First-principles data

According to PBEsol0, hexagonal-diamond Ge (P63/mmc) (+3.6% shear strain between [11-20] and [0001]) (remark: doubtful: the step to a band edge, which was taken from another method's bands, may not hold here) has a calculated band gap of 0.00 eV.